With r2SCAN meta-GGA, we obtain for Sr2Ni2As2N [C2/m] a second-order elastic constant C44 of 36.9 GPa, a second-order elastic constant C55 of 35.8 GPa, a second-order elastic constant C66 of 34.6 GPa, a second-order elastic constant C15 of -4.9 GPa, a second-order elastic constant C25 of 13.6 GPa and a second-order elastic constant C35 of -11.2 GPa.

Calculations on SrCu3Hf4O12 [Im-3] with r2SCAN meta-GGA yield a second-order elastic constant C11 of 383 GPa, a second-order elastic constant C12 of 122 GPa and a second-order elastic constant C44 of 88.8 GPa.

With r2SCAN+rVV10, we obtain for AgBi5Se8 (silver bismuth selenide) [F-43m] a second-order elastic constant C11 of 58.0 GPa, a second-order elastic constant C12 of 48.1 GPa and a second-order elastic constant C44 of 7.7 GPa.

With r2SCAN meta-GGA, we obtain for PrScO3 [Pnma] a second-order elastic constant C44 of 90.4 GPa, a second-order elastic constant C55 of 85.4 GPa and a second-order elastic constant C66 of 105 GPa.

Calculations on Ag2HfF7 (silver hafnium fluoride) [C2/c] with r2SCAN meta-GGA yield a second-order elastic constant C44 of 0.2 GPa, a second-order elastic constant C55 of 28.3 GPa, a second-order elastic constant C66 of 25.9 GPa, a second-order elastic constant C15 of -4.3 GPa, a second-order elastic constant C25 of -6.3 GPa and a second-order elastic constant C35 of -27.7 GPa.

With r2SCAN+rVV10, we obtain for C32H36N8O2Tl2 [P-1] a second-order elastic constant C44 of 7.9 GPa, a second-order elastic constant C55 of 5.1 GPa, a second-order elastic constant C66 of 4.4 GPa, a second-order elastic constant C14 of -2.0 GPa, a second-order elastic constant C15 of 0.0 GPa and a second-order elastic constant C16 of 3.2 GPa.

With r2SCAN meta-GGA, we obtain for intermetallic ScCo6Al5 [Cmmm] a second-order elastic constant C11 of 323 GPa, a second-order elastic constant C12 of 49.0 GPa, a second-order elastic constant C13 of 87.9 GPa, a second-order elastic constant C22 of 326 GPa, a second-order elastic constant C23 of 87.7 GPa and a second-order elastic constant C33 of 313 GPa.

Calculations on BaBe2(BO3)2 [Fddd] with r2SCAN meta-GGA yield a second-order elastic constant C44 of 24.3 GPa, a second-order elastic constant C55 of 54.3 GPa and a second-order elastic constant C66 of 18.5 GPa.

With r2SCAN meta-GGA, we obtain for Ba8PdPtAu2 [P2/m] a second-order elastic constant C46 of 1.7 GPa.

Calculations on intermetallic Fe4Ir5Ga [P4/mmm] with r2SCAN meta-GGA yield a second-order elastic constant C11 of 314 GPa, a second-order elastic constant C12 of 227 GPa, a second-order elastic constant C13 of 225 GPa, a second-order elastic constant C33 of 323 GPa, a second-order elastic constant C44 of 153 GPa and a second-order elastic constant C66 of 156 GPa.

With r2SCAN meta-GGA, we obtain for BaMg2(AsO4)2 [R-3] a second-order elastic constant C11 of 192 GPa, a second-order elastic constant C12 of 61.5 GPa, a second-order elastic constant C13 of 35.0 GPa, a second-order elastic constant C33 of 56.6 GPa, a second-order elastic constant C44 of 45.2 GPa and a second-order elastic constant C14 of -6.0 GPa.

With r2SCAN meta-GGA, we obtain for YAg3P2S8 [C2/c] a second-order elastic constant C11 of 48.9 GPa, a second-order elastic constant C12 of 26.2 GPa, a second-order elastic constant C13 of 34.3 GPa, a second-order elastic constant C22 of 66.1 GPa, a second-order elastic constant C23 of 35.3 GPa and a second-order elastic constant C33 of 58.9 GPa.